Calculated properties

tetragonal MgLi$_5$P [P4/mmm] by DFT-PBEsol => mass density 1.171 g cm⁻³, average nearest-neighbour interatomic distance 2.625 angstrom, lattice constant a 4.252 angstrom, unit-cell parameter c 7.055 angstrom, average distance from the Li site to its first coordination shell 2.833 angstrom
ReVS₂Se₂ [P3m1] by DFT (LDA) => density of electronic states g(E) within roughly 0.2 eV on either side of the Fermi level 0.737 states/eV per atom